formula, system, method, remark, result
clean W(110), "reaction Mo(C6H6)2 → C12H11Mo* + H* (by C-H scission) at a full inhibitor layer of acetic acid (bound by AcOH → C2H3O2* + ½ H2; 7.4 per nm²), 1.48 nm² cell, gas at 10 Pa", transition-state theory on r2SCAN+rVV10, "not checked against measurements; a structure isn't fully relaxed; from a constrained structure, not a true saddle; the final products' energy is unknown; the inhibitors move aside, over an unknown barrier; with estimated vibrations", "log10 of net reaction events per site per second at 150 °C, disregarding competing reactions -73.7; log10 of net reaction events per site per second at 250 °C, disregarding competing reactions -59.8; log10 of net reaction events per site per second at 350 °C, disregarding competing reactions -50.2"
methyl-functionalized amorphous SiO2 (model of SiOCH) with 2.8 Si-CH3/nm² and 1.4 OH/nm², "reaction O-H* + Ru(chd)(CO)3 → O-Ru(CO)3(chd·H)* (Ru(chd)(CO)3 = tricarbonyl(1,3-cyclohexadiene)ruthenium) at a full inhibitor layer of bis(dimethylamino)dimethylsilane (bound by SiMe2(NMe2)2 + H* → SiC4H12N* + C2H7N; 0.7 per nm²), 1.45 nm² cell, gas at 10 Pa", transition-state theory on rev-vdW-DF2//r2SCAN+rVV10, "not checked against measurements; from a constrained structure, not a true saddle; one patch of a glass that a learned potential made; the slab may have a lower form; with estimated vibrations", base-10 logarithm of the unimolecular rate constant from the adsorbed state in s⁻¹ at 250 °C -20.1
hydroxylated m-ZrO2(-111) at a bridging OH coverage of 4.5 nm⁻², "C atom (in C3H5O2; bonded to 2 O and C) of reacted EtCOOH (split into C3H5O2 (on Zr) and H (on O)), coverage 0.75 per nm²", r2SCAN on r2SCAN+rVV10 geometries, other products may be lower, net Bader charge of the carbon atom in the ground state 1.65 e
the reaction Ru(chd)* + O* → Ru(cyclo[CH2CHCHCHCHCH])* + OH* on Ru(10-15), "chd: 1,3-cyclohexadiene", RPBE//rev-vdW-DF2, this method puts whole depositions too far uphill, reaction energy with each species adsorbed separately -0.08 eV
O interstitial in a TiN(001)/amorphous HfO2/TiN(001) stack, "3.2 Å inside the electrode from interface 1, 8.6×10¹³ per cm²", PBEsol, one site in one model; not checked against measurements, "formation energy at the Fermi energy of the electrode, using the O2 molecule as the chemical potential reference 1.55 eV"
gas-phase reaction Ir(Me-amd)(CO)2 → Ir(CO)2 + Me-amd, "Me-amd: N,N'-dimethylacetamidinato", a collision-limit estimate on ωB97M-V//PBE0-D3(BJ), "not checked against measurements; unsure, as CCSD(T) disagrees; spin-orbit coupling is treated only roughly", "upper-bound log10 k(p→∞) at 200 °C, with k in s⁻¹ -24.6; upper-bound log10 k(p→∞) at 300 °C, with k in s⁻¹ -16.9; upper-bound log10 k(p→∞) at 400 °C, with k in s⁻¹ -11.5"
4H-CSi, "chlorine-vacancy pair (Cl_C–V_C), on the hexagonal site of C and the hexagonal site of C, net spin 0 μB at charge +1 and 1 μB at charge 0", r2SCAN, -, configuration-coordinate difference ΔQ between the q = +1 and q = 0 equilibrium geometries 1.45 amu^½ Å; maximum displacement of any atom between the q = +1 and q = 0 geometries 0.25 Å
the reaction SiH4* + Br* → SiH3* + HBr* on Mo(110) precovered with 6.2 Br per nm², 1.12 nm² cell, rev-vdW-DF2, not checked against measurements; an adsorbed state may be short-lived; it may split as it lands, reaction energy with each species adsorbed separately 1.43 eV
reaction Cu(acac)2(g) + 4 Al(CH3)3(g) → CuAl2(s) + 2 Al(acac)(CH3)2(g) + 8/3 CH3CCH(g) + 20/3 H2(g), acac: acetylacetonate, rev-vdW-DF2, "this method missed its lab check, putting depositions too far uphill", "reaction energy without zero-point or thermal corrections 1.84 eV; Δ_rG at 200 °C, p_i = 1 bar for every gas -2.15 eV; Δ_rG at 300 °C, p_i = 1 bar for every gas -2.76 eV; Δ_rG at 400 °C, p_i = 1 bar for every gas -3.38 eV"
otherwise Cl-terminated Si(001)-(2×1), "reaction SiH3Cl(g) → SiH2Cl* + H* (dissociative adsorption) at the two atoms of one dimer (bare Si and bare Si), 2.36 nm² cell", transition-state theory on HSE06-D3(BJ)//r2SCAN+rVV10, r2SCAN+rVV10 missed its lab check on barriers, base-10 logarithm of the forward reaction rate (s⁻¹ per vacant site) for the gaseous reactant at 1 Torr and 800 °C 4.5; base-10 logarithm of the forward reaction rate (s⁻¹ per vacant site) for the gaseous reactant at 1 Torr and 1000 °C 4.2; log_10 k(400 °C) for barrier crossing by the adsorbed reactant (k in s⁻¹) 11.3; log_10 k(600 °C) for barrier crossing by the adsorbed reactant (k in s⁻¹) 11.6; log_10 k(800 °C) for barrier crossing by the adsorbed reactant (k in s⁻¹) 11.8; log_10 k(1000 °C) for barrier crossing by the adsorbed reactant (k in s⁻¹) 11.9
an interstitial O2 molecule in amorphous In-Zn oxide (In:Zn = 1:1), "Fermi level at the conduction band minimum, against O2 gas", r2SCAN, "a learned potential made the glass; not checked against measurements, and a related check on crystals missed; without dispersion", standard deviation σ of ΔE_f(q = 0) over sites adjoining voids 0.57 eV; standard deviation σ of ΔE_f(q = -1) over sites adjoining voids 0.26 eV; standard deviation σ of ΔE_f(q = -2) over sites adjoining voids 0.25 eV
dissociative electron capture by gaseous NbI4 to give NbI3 + I⁻, -, ωB97M-V//ωB97X-D3(BJ), not checked against measurements, thermochemical threshold at 0 K -0.34 eV
Al3Sc, "close-packed B-type step (triangular microfacet) on the (111) surface, L12 structure, unreconstructed, one layer high, from the vicinal (221) surface with terraces 8.3 Å wide, second lowest-energy edge termination in PBEsol at midway chemical potentials, whose least coordinated atom is Al with 7 neighbours, with 0.33 fewer Sc atoms per period than the crystal and its terraces would have", LDA on rescaled PBEsol geometries, such dipoles came out smaller than the few measured ones, step-induced dipole moment μ per edge repeat (μ > 0 lowers the work function) 0.283 D
first transition state in the aqueous cleavage of the Si-Br bond of Si(SiH3)3-Br (a cluster model of silicon after a halogen's etch) by HF, "1 further explicit water, etchant at 1 mol/L, associative path; at this point: Si-F forms and H transfer", ωB97M-V/SMD//B3LYP-D4, -, Wiberg bond index (WBI) for the Si-Br bond to the departing group 0.56; IAO-derived charge of the silicon center 0.25 e; IAO atomic charge on the departing Br atom -0.51 e; Wiberg bond index of the forming Si–F bond 0.21
an isolated pair of neutral Ca and In atoms, "lowest electronic state found, relative to the separate atoms", scalar-relativistic PBE0, not checked against measurements, energy relative to the separated atoms at R = 0.25 Å 10129.5 eV; energy relative to the separated atoms at R = 0.3 Å 6695.4 eV; energy relative to the separated atoms at R = 0.35 Å 4510.3 eV; energy relative to the separated atoms at R = 0.4 Å 3165.9 eV; energy relative to the separated atoms at R = 0.45 Å 2296.0 eV; energy relative to the separated atoms at R = 0.5 Å 1712.7 eV
Cp/TiN(100) (N/Ti-terminated), 1.07 nm² cell, RPBE//rev-vdW-DF2, not checked against measurements, mean energy of formation per adsorbate from CH4(g) and H2(g) at 0.9 per nm² 6.36 eV; mean energy of formation per adsorbate from CH4(g) and H2(g) at 1.9 per nm² 6.41 eV; mean energy of formation per adsorbate from CH4(g) and H2(g) at 2.8 per nm² 6.46 eV; mean energy of formation per adsorbate from CH4(g) and H2(g) at 3.7 per nm² 6.96 eV